Computed values

crystal & space group & case & method & remark & result \\
\hline
HfO$_2$ & Pca2$_1$, No. 29 & molybdenum replacing hafnium & DD-RSH-CAM & - & zero-phonon transition energy for electron capture by the q = +1 defect 4.14 eV; lattice relaxation energy for electron capture by the +1 charge state 1.08 eV; mean phonon energy of the q → q − 1 electron-capture transition with q = +1 81 meV; Huang–Rhys factor (lower bound) for electron capture in the +1 charge state 13.3; classical energy barrier to non-radiative electron capture by the defect in charge state +1 2.17 eV; luminescence peak if a centre of charge +1 captures an electron radiatively 3.06 eV \\
silanol-terminated SiO$_2$(101) in the α-cristobalite structure, α$_{OH}$ = 4.9 OH/nm² (single silanols only) & - & reaction O-SiH(NMe2)2* + O3 → O-SiH(NMe2)(NMeCH2-OOOH)* (oxidant's insertion; following O-H* + SiH(NMe2)3 → O-SiH(NMe2)2* + HNMe2; the grafted Si is bonded to one O of the surface), 1.63 nm² cell & HSE06-D3(BJ)//r2SCAN+rVV10 with a CCSD(T) cluster correction & not checked against measurements; a higher saddle may lie on the way; one determinant describes ozone poorly; the saddle covers only a later part of the step; the saddle may be that of another motion & reverse activation energy 0.97 eV \\
H migration (inward) at PtSi(011) (Si termination) & - & axes b < a < c, 1.3 H atoms/nm², from its most stable site on the surface to that up to 2.37 Å deep & rev-vdW-DF2 & not checked against measurements; run without spin, though it may be magnetic & zero-point-exclusive overall barrier height 1.97 eV; zero-point energy (ZPE) contribution to the activation barrier -0.1 eV; kinetic prefactor (300 °C) 1.2e+13 s⁻¹ \\
W(110)/m-HfO$_2$(010)/W(110) MIM structure with 5.6 added oxygen atoms per nm² & - & W atom (bonded to 1 Cl at 2.58 Å and 10 W at 2.59 to 3.21 Å; bonded to the added Cl; in the electrode's outer plane) at Cl on O's site (2.1 Å into the monoclinic HfO2(010) from the electrode's outer plane) in a stack & DFT (r2SCAN) & one small model of the interface; includes a wider rearrangement of the stack; atoms move off their sites & ground-state Bader charge of W 0.05 e \\
4H-SiC(000$\bar{1}$) slab whose top-layer C atoms are each capped with a single H & - & etch step (*Si)3CH + H2O(g) → (*Si)3C(OH) + H2(g) (H2O replacing H), 0.98 nm² cell & r2SCAN+rVV10 & on the hexagonally stacked one of this polytype's two terraces & HOMO level of the slab before the etch step (E$_{vac}$ = 0) -4.09 eV; position of the slab's lowest empty level prior to reaction, with the vacuum level set to zero -1.16 eV; change in the slab's outward dipole per simulation cell on going from the unreacted surface to the saddle point -0.19 e Å \\
one Cl2 molecule on free-standing monolayer h-BN with a ten-atom hole (two fused rings) whose 8 rim atoms each carry one H & - & the relaxed defect's two sides differ, and one is called the upper & transition-state theory on HSE06-D3(BJ) on r2SCAN+rVV10 geometries & not checked against measurements; the molecule can also react with the sheet; rough, by a factor of ten or more; no tunnelling & log10 of the through-sheet barrier-crossing rate (s⁻¹ per pore, from the gas phase at 1 bar, 25 °C) 0.3; log10 of the through-sheet barrier-crossing rate (s⁻¹ per pore, from the gas phase at 1 bar, 400 °C) 3.2 \\
SiCl$_3$OH(ads) → SiCl$_2$OH(ads) + Cl(ads) on Si-terminated tetragonal WSi$_2$(112) & - & - & harmonic transition-state theory on optB88-vdW//rev-vdW-DF2 & the same calculation in rev-vdW-DF2 missed its lab check on barriers & log₁₀ of the forward rate constant k$_f$ (s⁻¹) at 200 °C 5.7; log₁₀ of the forward rate constant k$_f$ (s⁻¹) at 300 °C 6.8; log₁₀ of the forward rate constant k$_f$ (s⁻¹) at 400 °C 7.6; 300 °C reverse rate constant per site at unit coverages, log10(k/s⁻¹) -3.4; log10 of the reactive sticking coefficient at 300 °C -5.0 \\
amorphous ternary oxide containing indium and gallium in a mole ratio of 3 to 1 & - & O atom (bonded to 3 In and 1 Ga at 1.95 to 2.30 Å), defect-free, quenched sample 4 & r2SCAN with semicore states & such values missed their lab check; a learned potential made the glass & C_Q(¹⁷O) -2.17 MHz \\
clean TiN(100) surface with an adsorbed Au_3 cluster & - & unreacted with the surface & DFT-PBEsol & the same calculation in r2SCAN+rVV10 missed its lab check & energy of the heaped or upright form less the flat-lying form 0.48 eV \\
sigma-3 [1$\bar{1}$0] tilt boundary joining the (22$\bar{1}$) plane of one bcc Nb grain to the (001) plane of the other & - & - & DFT (r2SCAN) & this method missed its lab check & grain boundary formation energy 0.744 J/m2; excess volume per unit area 0.09 angstrom \\
gas-phase ligand exchange CoCp(CO)2 + AlH3 → CoH(CO)2 + AlH2Cp & - & - & collision-limit rate theory on PW6B95-D3(BJ)//ωB97X-D3(BJ) & not checked against measurements; no saddle was found, and the real rate may be far lower; one step's saddle wasn't found in DFT; needs a change of spin, so may be far slower & base-10 logarithm of an upper bound to the triplet-path bimolecular rate constant in cm³ molecule⁻¹ s⁻¹ at 100 °C in the high-pressure limit -22.1; base-10 logarithm of an upper bound to the triplet-path bimolecular rate constant in cm³ molecule⁻¹ s⁻¹ at 200 °C in the high-pressure limit -18.6; base-10 logarithm of an upper bound to the triplet-path bimolecular rate constant in cm³ molecule⁻¹ s⁻¹ at 300 °C in the high-pressure limit -16.4; base-10 logarithm of an upper bound to the triplet-path bimolecular rate constant in cm³ molecule⁻¹ s⁻¹ at 400 °C in the high-pressure limit -14.7 \\
ScCuSi & Pnma, No. 62 & r2SCAN structure, axes b < a < c & r2SCAN + Boltzmann transport with a constant relaxation time & this method missed its lab check on Hall coefficients for a constant mean free path & ordinary low-field Hall coefficient R$_H$ for B ∥ a at 295 K (negative for electrons) 8.22 ×10⁻¹⁰ m³/C; low-field Hall coefficient R$_0$ for H ∥ b at T = 295 K -2.71 ×10⁻¹⁰ m³/C; low-field ordinary R$_H$ (295 K, H ∥ c) 15.0 ×10⁻¹⁰ m³/C; ordinary R$_H$ at 295 K (low-field limit, directional average, negative if electron-like) 6.83 ×10⁻¹⁰ m³/C \\
AlN & - & phosphorus replacing nitrogen, charge +1, spin 1/2, about C3v symmetry, nucleus: Al with 3 N at 1.85 Å and 1 P at 2.42 Å, 2.42 Å from the atom with the most spin & DD-PBE0 on HSE06 geometries & the isotropic part lacks core polarization & isotropic component of the aluminum-27 hyperfine interaction -36.2 MHz; ²⁷Al dipolar hyperfine coupling b (A$_∥$ = a$_{iso}$ + 2b) 9.30 MHz \\
Lu$_2$Ni$_2$In & P4/mbm, No. 127 & r2SCAN structure & DFT-PBEsol & - & Sharvin conductance per unit area through the (001) plane 0.508 ×10¹⁵ S/m²; Sharvin conductance per unit area through the (100) plane 0.430 ×10¹⁵ S/m²; Sharvin conductance per unit area through the (110) plane 0.452 ×10¹⁵ S/m²; Sharvin conductance per unit area through the (101) plane 0.533 ×10¹⁵ S/m²; Sharvin conductance per unit area through the (111) plane 0.547 ×10¹⁵ S/m² \\
C & Fd-3m & under a constant hydrostatic pressure of 8 GPa, in tension along [100], other stresses relaxed, stress and strain counted from the hydrostatic state & DFT (r2SCAN) & - & enthalpy change ΔH at a tensile strain of 1% 1.9 meV/atom; enthalpy change ΔH at a tensile strain of 2.5% 11.9 meV/atom; enthalpy change ΔH at a tensile strain of 5% 46.9 meV/atom; enthalpy change ΔH at a tensile strain of 7.5% 103.8 meV/atom; enthalpy change ΔH at a tensile strain of 10% 181.2 meV/atom; enthalpy change ΔH at a tensile strain of 12.5% 277.7 meV/atom \\
3R-MoS2 & R3m & interstitial As & r2SCAN+rVV10 with HSE06 band edges & a lower state may be missing; a charge may not be stable; a further charge may be stable & most positive stable charge 3 e \\
elementary step N$_2$H$_4$* + F* → NH$_2$NH* + HF* on Ru(0001) & - & - & harmonic transition-state theory on r2SCAN+rVV10//rev-vdW-DF2 & the same calculation in rev-vdW-DF2 missed its lab check on barriers; a lower minimum lies just before the saddle & log10 k$_{fwd}$ (s⁻¹ per site, unit coverages) at 200 °C 7.9; log10 k$_{fwd}$ (s⁻¹ per site, unit coverages) at 300 °C 8.9; log10 k$_{fwd}$ (s⁻¹ per site, unit coverages) at 400 °C 9.5 \\
GaAs & - & hydrogen replacing arsenic, in the growth that favours it most, with chemical potentials relative to the elements of -0.71 eV for H and -0.9 eV for As & r2SCAN with HSE06 band edges & not checked against measurements & formation energy at the VBM for charge state +2 2.18 eV; formation energy at the VBM for charge state +1 2.84 eV; formation energy at the VBM for charge state 0 3.16 eV; formation energy at the VBM for charge state -1 4.28 eV; formation energy at the VBM for charge state -2 5.21 eV; formation energy at the VBM for charge state -3 6.98 eV \\
wurtzite GaN & P63mc & Sb on Ga's site, in its lowest form at each charge & DD-r2SCAN & not checked against measurements & (+1/0) donor level above the valence band 3.02 eV; pressure derivative of the (+1/0) level position above the valence-band maximum 13 meV/GPa; pressure coefficient of E$_C$ − ε(+1/0) 25 meV/GPa \\
the gas-phase dissociation MeCp⁻ → C6H6 (SMILES CC1=CC=C[C]1) + H⁻ & - & parent molecule: methylcyclopentadienyl radical & ωB97M-V//ωB97X-D3(BJ) & not checked against measurements & fragmentation energy at 0 K 5.73 eV \\
a-InGaZnO$_4$ model prepared by cooling at 270 K/ps & - & O atom (bonded to 1 In, 1 Ga and 2 Zn; 3.81 Å from the defect) at interstitial H (charge -1; as a hydroxyl; nearest metals Zn at 2.6 Å, Zn at 2.7 Å, Zn at 2.8 Å, In at 2.9 Å and In at 3.3 Å) & DFT (r2SCAN) & such values missed their lab check; a learned potential made the glass; metals trap two of the electrons, and in HSE06 such forms are almost never as stable as charge +1; includes a lasting rearrangement of the glass & C_Q(¹⁷O) -2.77 MHz; η$_Q$ 0.88 \\
C$_2$H$_5$(ads) → CH$_3$CH(ads) + H(ads) on the Ir(111) surface & - & - & rev-vdW-DF2 & not checked against measurements & ΔE$_r$ (each adsorbed species calculated separately) -0.16 eV \\
C$_2$H$_5$ adlayer on the Co(0001) surface & - & 0.85 nm² cell & RPBE//rev-vdW-DF2 & not checked against measurements & mean reaction energy per adsorbate for forming the adlayer from CH$_4$(g) and H$_2$(g), at 1.2 nm⁻² 1.99 eV; mean reaction energy per adsorbate for forming the adlayer from CH$_4$(g) and H$_2$(g), at 2.4 nm⁻² 1.95 eV; mean reaction energy per adsorbate for forming the adlayer from CH$_4$(g) and H$_2$(g), at 3.5 nm⁻² 1.99 eV; mean reaction energy per adsorbate for forming the adlayer from CH$_4$(g) and H$_2$(g), at 4.7 nm⁻² 2.05 eV; mean reaction energy per adsorbate for forming the adlayer from CH$_4$(g) and H$_2$(g), at 5.9 nm⁻² 2.25 eV; mean reaction energy per adsorbate for forming the adlayer from CH$_4$(g) and H$_2$(g), at 8.2 nm⁻² 2.64 eV \\
clean C54-TiSi$_2$(001) & - & reaction [C6H5N]H* + Hf(NMe2)4 → [C6H5N]Hf(NMe2)3* + HNMe2 (Hf(NMe2)4 = tetrakis(dimethylamido)hafnium) at a full inhibitor layer of aniline (bound by aniline → C6H6N* + H*; 4.5 per nm²), less one molecule per cell,, 1.57 nm² cell, gas at 10 Pa & transition-state theory on r2SCAN+rVV10 & not checked against measurements; other bonds change too; the slab has a lower form; with estimated vibrations & log10 of the reaction probability per impingement at T = 250 °C -18.3 \\